First-principles data

Task: estimate the mBEEF result for the (100) Mg₂Ga₂Al₃ surface in C2/m, no. 12 (4.7 Å slab).
Answer: calculated electronic band gap 0.00 eV

Task: estimate the rev-vdW-DF2 result for Ge6TeSe3S2 in P1.
Answer: calculated electronic band gap 0.51 eV

Q: What does HSE03 give for NbTi₂Mo₂S₁₀ in Cm, no. 8?
A: The calculated electronic band gap is 0.00 eV.

Q: What does HSE06 give for CaAuZn₂Ga in Fmm2, no. 42?
A: The calculated electronic band gap is 0.00 eV.

Task: estimate the GW (G₀W₀@PBEsol) result for the (001) CaTiF₆ surface in Fm3̄m, no. 225 (4.1 Å slab).
Answer: calculated electronic band gap 10.47 eV

Task: estimate the v2-sregTM result for the (001) Pu surface in Fddd, no. 70 (10.5 Å slab).
Answer: calculated electronic band gap 0.00 eV
In experiments on bulk Pu (γ, orthorhombic, Fddd), the band gap is 0 eV (metallic, no gap).

Q: What does HSE06 give for a (112̄0)-oriented film of SrPtAs (slab thickness of about 11 Å, surface indexed in the ordered cell)?
A: The calculated electronic band gap is 0.00 eV.

Task: estimate the HSE12s result for HfZrW2C4 in C2/m.
Answer: calculated electronic band gap 0.00 eV

Task: estimate the HSE06 result for a (101) film of HfPt2 (about 13 Å thick ({301} on the underlying tetragonal axes), with Ni for the outermost Pt).
Answer: calculated electronic band gap 0.00 eV

Q: What does r2SCAN+D3(BJ)-ATM give for the (100) MgLaNO surface in Pca2₁, no. 29 (14.2 Å slab)?
A: The calculated electronic band gap is 1.82 eV.

Task: estimate the rVV10 result for a sheet of ZrTeS4 in C2/m (5 layers).
Answer: calculated electronic band gap 0.93 eV

Task: estimate the HSE06 result for In₃SbTe₂ in P3̄m1, no. 164.
Answer: calculated electronic band gap 0.00 eV

Task: estimate the HSE12s result for HfTa₄Si₃ in I4/mcm, no. 140.
Answer: calculated electronic band gap 0.00 eV

Q: What does r2SCAN+rVV10 give for the (100) Sc₄Ru₃Co surface in I4/mmm, no. 139 (8.9 Å slab)?
A: The calculated electronic band gap is 0.00 eV.

Q: What does HSE06 give for a (11-20) film of MgYPt4Al2 (about 9 Å thick (on the ordered crystal's own axes))?
A: The calculated electronic band gap is 0.00 eV.

Task: estimate the PBEsol result for Ti2TaWCo8Ni4 in Fmm2.
Answer: calculated electronic band gap 0.00 eV

Q: What does HISS give for the (101̄1) Nb₆Ru₇ surface in R3̄m, no. 166 (13.1 Å slab)?
A: The calculated electronic band gap is 0.00 eV.

Task: estimate the HSE06 result for ScTi₃ in Pmmn, no. 59.
Answer: calculated electronic band gap 0.00 eV

Task: estimate the HSE06 result for the (110) RuIrO₄ surface in I4₁md, no. 109 (6.7 Å slab).
Answer: calculated electronic band gap 0.00 eV

Task: estimate the r2SCAN result for gamma-Ge₃N₄.
Answer: calculated electronic band gap 2.66 eV

Q: What does PBEsol give for a (100)-oriented film of HfNbPd (~8 Å thick, indexed on the ordered crystal's axes, outermost Pd replaced by Pt)?
A: The calculated electronic band gap is 0.00 eV.

Q: What does HSE06 give for the (112̄0) CaYPt₄In₂ surface in P6̄m2, no. 187 (11.3 Å slab)?
A: The calculated electronic band gap is 0.00 eV.

Task: estimate the r2SCAN+D3(BJ)-ATM+SOC result for BaScCuTe₃ in P2₁/m, no. 11.
Answer: calculated electronic band gap 0.32 eV

Q: What does HISS give for a (111)-oriented film of WMo (film thickness ~7 Å)?
A: The calculated electronic band gap is 0.00 eV.

Q: What does HSE06 give for La₃Au₂As₄ in C2/m, no. 12?
A: The calculated electronic band gap is 0.00 eV.

Q: What does evGW0@r2SCAN give for Ti₂FePdSb₂ in I4̄2d, no. 122?
A: The calculated electronic band gap is 0.87 eV.

Task: estimate the r2SCAN result for the (001) Pd₃Ni₂ surface in C2/c, no. 15 (8.6 Å slab).
Answer: calculated electronic band gap 0.00 eV

Task: estimate the HSE06 result for Y2Fe3RuAs2P2 in C2.
Answer: calculated electronic band gap 0.00 eV

Q: What does HSE06 give for the (110) full-Heusler MnCo₂Al surface (9.9 Å slab)?
A: The calculated electronic band gap is 0.00 eV.

Task: estimate the WC result for PdSbF₆ in Fm3̄m, no. 225.
Answer: calculated electronic band gap 0.00 eV

Q: What does HSE06 give for the (010) CaV₂O₆ surface in C2/c, no. 15 (9.8 Å slab)?
A: The calculated electronic band gap is 4.84 eV.

Q: What does HSE06 give for the (112̄0) BaSiF₆ surface in R3̄m, no. 166 (10.8 Å slab)?
A: The calculated electronic band gap is 9.17 eV.